Calculated properties

[ωB97M-V//ωB97X-D3(BJ)] gas-phase dissociation PMe2(NHtBu)⁺ → PMe(NHtBu) + CH3⁺ (remark: not checked against measurements): dissociation energy at 0 K = 5.50 eV
[DFT (PBEsol)] Cl at the Cu/TiN coincidence phase boundary with (111) planes facing each other and N-terminated TiN, one solute atom per 0.66 nm², matched at 4:3 surface cells, rotated by 30°, TiN strained by -2.4% and -2.4% (remark: the same calculation in r2SCAN missed its lab check; an idealized interface, with no sites tried inside the TiN): Rice-Wang change in the work of separation per solute atom (negative if embrittling) (solute on the TiN fracture surface) = -2.83 eV
[LAK on r²SCAN geometries] amorphous In-Ga-Zn oxide (In:Ga:Zn = 3:2:1), O atom (bonded to 2 In and 2 Zn at 1.95 to 2.19 Å), defect-free, quenched sample 1 (remark: such values missed their lab check; a learned potential made the glass): quadrupole coupling C_Q of ¹⁷O = 1.51 MHz
[transition-state theory on r²SCAN+rVV10] NH2/OH/NH-terminated amorphous Si2N2O (1.7, 3.4 and 3.4 groups/nm², respectively), reaction SiCl4 → SiCl3* + Cl*, 1.18 nm² cell, gas at 10 Pa (remark: this method missed its lab check on sticking probabilities; its edge-sharing tetrahedra may be unusually reactive; one patch of a glass that a learned potential made; the product can fall back, so it assumes a further step that takes 1 s; the slab has a lower form; with estimated vibrations): log10 of the net rate per site in s⁻¹, ignoring competing reactions (150 °C) = -3.1, log10 of the net rate per site in s⁻¹, ignoring competing reactions (250 °C) = -2.7, log10 of the net rate per site in s⁻¹, ignoring competing reactions (350 °C) = -3.1, log10 of the net rate per site in s⁻¹, ignoring competing reactions (450 °C) = -4.5
[DFT (r2SCAN)] amorphous In-Ga-Zn oxide (In:Ga:Zn = 3:1:1), O atom (bonded to 2 In, 1 Ga and 1 Zn; 2.37 Å from the defect) at interstitial H (charge +1; as a hydroxyl; nearest metals In at 2.5 Å, In at 2.8 Å, In at 2.9 Å, In at 3.1 Å and In at 3.1 Å) (remark: such values missed their lab check; a learned potential made the glass; the sign means little, as η is near 1): quadrupole coupling C_Q of ¹⁷O = 2.71 MHz, field-gradient asymmetry η = 0.94
[DFT (r2SCAN)] amorphous In-Ga-Zn oxide (In:Ga:Zn = 4:2:3), O atom (bonded to 2 In, 1 Ga and 1 Zn; 3.38 Å from the defect) at an O vacancy holding one H (charge +1; as H on metal; the missing O was bonded to 3 In; nearest metals In at 2.1 Å, In at 2.2 Å, In at 2.4 Å, In at 3.1 Å and In at 3.2 Å) (remark: not checked against measurements; a learned potential made the glass; without the cell's charged background, about 0.2 eV higher per unit of positive charge; with the core hole its sign may differ): initial-state O 1s binding-energy shift (relative to its element's mean in the defect-free film) = -0.07 eV, initial-state O 1s binding-energy shift (relative to the same atom without the defect) = 0.17 eV
[HSE06 ΔSCF on r²SCAN geometries] ZnO, Ga_Zn defect, charge +1, atom: Zn with 4 O at 1.95 to 2.03 Å, 3.3 Å from the defect (remark: such values missed their lab check, which had only other elements): core-level Zn 2p binding-energy shift (relative to the perfect crystal) = 0.56 eV
[PBEsol ΔSCF on r²SCAN+rVV10 geometries] hydrogen-passivated Si(100)-2×1 surface with a single H on every dimer atom, Hf atom (in C3H9HfO3; bonded to 3 O, and to Si of the surface) of the adsorbed product of the step Si-H* + Hf(OMe)4 → Si-Hf(OMe)3* + MeOH, coverage 0.85 per nm² (remark: not checked against measurements; the product may have lower forms; less sure, as electrons probably drifted into a level that the hole pulls down; less sure for a transition metal in a compound): core-level Hf 4f7/2 binding-energy shift (relative to Hf bonded to 4 O in gaseous Hf(OMe)4) = -0.65 eV
[HSE06 on r²SCAN geometries] non-crystalline InGaZnO4 formed by cooling at 3 kelvin per picosecond, O atom (bonded to 2 In, 1 Ga and 1 Zn; 3.60 Å from the defect) at an O vacancy (charge 0; the missing O was bonded to 2 In, 1 Ga and 1 Zn; nearest metals Ga at 1.5 Å, Zn at 1.8 Å, In at 2.0 Å, In at 2.5 Å and Zn at 3.3 Å) (remark: such values missed their lab check; a learned potential made the glass): quadrupole coupling C_Q of ¹⁷O = 3.22 MHz
[rev-vdW-DF2] AlCl3* on Mo(111): shortest bond from adsorbate Al to surface Mo = 2.67 Å, shortest bond from adsorbate Cl to surface Mo = 2.46 Å, Al-Cl bond length within the adsorbate = 2.35 Å
[r²SCAN+rVV10] 180° polarization domain wall on (10-10) in wurtzite-structure Ga0.917Y0.083N, the zigzag inversion boundary IDB*, one random arrangement of 216 sites (remark: not checked against measurements): wall energy = 261 mJ/m², mean barrier for the wall to move one step, held flat = 524 mJ/m²
[DD-RSH-CAM] CuAu-ordered Ga0.5Al0.5As, Mo_Al defect, an ordered alloy: emission width at 300 K (hole capture at charge 0) = 0.28 eV
[RPBE] interstitial F at the Σ3 (112)[1-10] symmetric tilt grain boundary in fluorite CoSi2, one solute atom per 1.04 nm² (remark: not checked against measurements; the fracture surfaces are metastable): Rice-Wang change in the work of separation per solute atom (negative if embrittling) (solute at its most stable site on either fracture surface) = -2.38 eV
[DFT (r2SCAN)] O interstitial in a TiN(001)/amorphous Al2O3/TiN(001) stack, 2.0 Å from the electrode's outer plane at interface 2, 8.6×10¹³ per cm² (remark: one site in one model; includes a wider rearrangement of the stack; only its sign was checked against measurements): shift of the electron barrier (positive if the effective work function rises) = 0.08 eV
[DFT (LDA)] monoclinic (P21/c) HfO2 with W on 12.5% of the cation sites and compensating vacancies on 6.25% of the cation sites, stress-free, one quasi-random Hf26W4O64 cell (remark: not checked against measurements): energy relative to the polar Pca21 phase = -62.4 meV per formula unit
[HSE06 on r²SCAN geometries] amorphous In-Ga-Zn oxide (In:Ga:Zn = 4:1:1), O atom (bonded to 3 In and 1 Zn at 2.07 to 2.34 Å), defect-free, quenched sample 4 (remark: such values missed their lab check; a learned potential made the glass; the sign means little, as η is near 1): quadrupole coupling C_Q of ¹⁷O = 3.79 MHz
[r²SCAN-D4//ωB97X-D3(BJ)] the gas-phase dissociative ionization e⁻ + Ru(CO)4(PMe3) → Ru(CO)4 + PMe3⁺ + 2 e⁻ (remark: not checked against measurements): thermochemical threshold energy at 0 K = 9.53 eV
[r²SCAN + a Boltzmann size-effect model] MgAl2 (No. 141), (110) top surface, current along [1-10], single crystal with fully diffuse surfaces (remark: not checked against measurements; its bulk resistivity comes from a calculation that missed its lab check): square-wire resistivity at 295 K (5 nm wide) = 18.9 μΩ cm, square-wire resistivity at 295 K (10 nm wide) = 12.3 μΩ cm, square-wire resistivity at 295 K (20 nm wide) = 8.78 μΩ cm
[rev-vdW-DF2] reaction Rh(acac)(CO)2* → Rh(acac)(CO)* + CO* on Rh(111) precovered with 10.2 H per nm², 1.57 nm² cell, acac: acetylacetonate (remark: this method missed its lab check on clean surfaces' barriers): activation barrier from the adsorbed reactant = 0.29 eV, energy of the transition state relative to the gas-phase reactant = -2.62 eV, energy of the transition state less that on the clean surface, both relative to the gas = 0.42 eV
[PBE0-D3(BJ)/SMD//B3LYP-D4 with no outer waters and a literature proton hydration energy] reaction [ReO3Cl(H2O)2](aq) ⇌ [ReO3Cl(OH)(H2O)]⁻(aq) + H⁺(aq) (remark: the same calculation in ωB97M-V/SMD missed its lab check; the method's mean absolute error on like measurements is 4.1 log units): pKa at 25 °C = 0.5
[PBEsol + Landauer transport] P at the [0001]-tilt Σ7 (21-30) symmetric grain boundary in hcp Ru, substituting for Ru, 1.64 solute atoms per nm² (remark: the same calculation in r2SCAN missed its lab check on pure metals' clean boundaries; the solute changed the boundary's structure; may not be converged): specific resistance added to the clean boundary's = 0.119 fΩ m², specific resistance = 0.698 fΩ m², mean electron reflection probability = 50.5 %, Landauer conductance per area = 0.7228 ×10¹⁵ S/m²
[RPBE//r²SCAN+rVV10] hydroxylated (101) face of α-cristobalite (SiO2) bearing 4.9 Q³ silanols per nm², etch step (*O)3SiF + PF3(g) → (*O)2SiF2 + *OPF2 (PF3 breaking the Si-O back bond), 1.63 nm² cell (remark: r2SCAN+rVV10 missed its lab check on barriers): activation barrier (from the adsorbed state) = 2.35 eV, transition-state energy (relative to the separated reactants) = 2.49 eV, reverse barrier = 0.93 eV, overall barrier (largest rise from any state to a later one) = 2.49 eV
[DFT (r2SCAN)] near-interface N dangling bond back-bonded to three Ga atoms in Al2O3/GaN(0001), 1.1 Å into the GaN from interface 2, the N face, (000-1), of GaN against Al2O3, total charge +1, reaction: among the atoms of N-H + H on an anion, a step that breaks N-H, Al-O, Al-O, Al-O and O-H and forms N-H, Al-O, O-Al, Al-O and O-H (remark: one path at one site in one model; not checked against measurements): energy of the initial state relative to the neutral dangling bond alone, H2 in the gas and a hole at the valence edge of GaN = -2.70 eV, energy of the final state relative to the neutral dangling bond alone, H2 in the gas and a hole at the valence edge of GaN = -2.98 eV
[DFT (r2SCAN)] amorphous Ga-Zn oxide (Ga:Zn = 1:5), O atom (bonded to 1 Ga and 2 Zn; 3.86 Å from the defect) at interstitial H (charge +1; as a hydroxyl; nearest metals Zn at 2.4 Å, Zn at 2.6 Å, Zn at 2.6 Å, Zn at 3.0 Å and Ga at 3.0 Å) (remark: not checked against measurements; a learned potential made the glass; without the cell's charged background, about 0.2 eV higher per unit of positive charge; with the core hole its sign may differ): initial-state O 1s binding-energy shift (relative to its element's mean in the defect-free film) = -0.32 eV, initial-state O 1s binding-energy shift (relative to the same atom without the defect) = 0.03 eV
[rev-vdW-DF2 with HSE06 band edges] rutile TiO2, F_O defect, with the pure elements as reservoirs (remark: not checked against measurements): formation energy with Fermi level in mid gap = -1.61 eV, most stable charge with Fermi level in mid gap = 1 e
[optB88-vdW//rev-vdW-DF2] SiH2F2 surface species on a Mo3Si(110) slab with silicon termination (remark: the same calculation in rev-vdW-DF2 missed its lab check on binding energies): harmonic free energy of adsorption at 10 Pa (200 °C) = -0.06 eV, harmonic free energy of adsorption at 10 Pa (300 °C) = 0.21 eV, harmonic free energy of adsorption at 10 Pa (400 °C) = 0.47 eV
[scalar-relativistic ωB97M-V] an isolated pair of neutral Mg and S atoms, lowest electronic state found, relative to the separate atoms (remark: not checked against measurements): interaction energy (0.125 Å apart) = 9830.4 eV, interaction energy (0.15 Å apart) = 7233.4 eV, interaction energy (0.2 Å apart) = 4238.1 eV, interaction energy (0.25 Å apart) = 2663.3 eV, interaction energy (0.3 Å apart) = 1779.5 eV, interaction energy (0.35 Å apart) = 1257.5 eV
[r²SCAN on r²SCAN+rVV10 geometries] amorphous HfO2, reaction Hf-O + NH3 → Hf-NH2 + H-O of one molecule with one Hf-O bond, mean over 3 typical bonds (remark: barely checked against measurements; a learned potential made the glass; probably about 0.2 eV too low, to judge by coupled cluster on molecules; the search is unsure in glasses with a metal; at some sites the attacked bond doesn't fully break): transition-state energy (relative to the free gas and the empty glass) = 2.91 eV
[TASK on r²SCAN+rVV10 geometries] shorted metal-ferroelectric-metal structure of Pca2_1 Hf0.5Zr0.5O2(001) with Mo(110) as top and bottom electrodes, 8 cation planes thick, ordered alloy, bcc Mo strained to fit the film, abrupt single-domain model, polarization counted from cubic fluorite, with 1/2 O removed and 1/2 N added for each outermost cation at its top interface, polarized away from the top interface (remark: not checked against measurements): shift of the top interface's electron barrier from the stoichiometric interface's = -0.12 eV
[DFT (r2SCAN)] diffusion of the Si self-interstitial along the (112)[1-10] symmetric tilt grain boundary in C11b WSi2 (remark: not checked against measurements): migration barrier (along [1-10]) = 1.46 eV, migration barrier (along [11-1]) = 1.11 eV, migration barrier in the easiest direction minus the bulk's = 0.66 eV, migration barrier in the easiest direction minus the bulk's, plus the segregation energy = -4.25 eV
[scalar-relativistic PBE0] single gas-phase pair of neutral Li and Cs atoms, lowest electronic state found, relative to the separate atoms (remark: not checked against measurements): interaction energy (0.8 Å apart) = 100.4 eV, interaction energy (0.9 Å apart) = 68.69 eV, interaction energy (1 Å apart) = 48.66 eV, interaction energy (1.1 Å apart) = 35.07 eV, interaction energy (1.2 Å apart) = 25.43 eV, interaction energy (1.3 Å apart) = 18.45 eV
[LAK on r²SCAN geometries] Ga-Zn-O in the amorphous phase (Ga:Zn at. ratio 2:1), O atom (bonded to 1 Ga and 2 Zn at 1.80 to 1.93 Å) (the 3rd highest in coupling of 3 such), defect-free, quenched sample 2 (remark: such values missed their lab check; a learned potential made the glass): quadrupole coupling C_Q of ¹⁷O = 4.74 MHz